Simulation summary

| Compound | Case | Method | Remark | Ti 2p3/2 core-level shift with respect to the substrate line [eV] | Final-state (screening) contribution to the Ti 2p3/2 binding energy shift from the substrate line [eV] |
|---|---|---|---|---|---|
| bare (110)-oriented surface of rutile-structured TiO2 | surface Ti atom (bonded to 5 O, and to N of the adsorbate; 1.0 Å below the adsorbate-free surface's top heavy atom) beside the adsorbed product of the step NH3 → NH2* + H* (NH3 dissociates at a bond to H), adsorbate coverage of 0.87 per nm² | r2SCAN ΔSCF on r2SCAN+rVV10 geometries | the product may have lower forms; less sure, as electrons probably drifted into a level that the hole pulls down; less sure for a transition metal in a compound | 0.08 | 0.16 |